compound & symmetry & functional & remark & formation energy [eV per atom] \\
\hline
trigonal MoRhIr$_2$ & #156 & vdW-DF-cx & doubtful: it includes the strain energy of another functional's geometry & -0.12 \\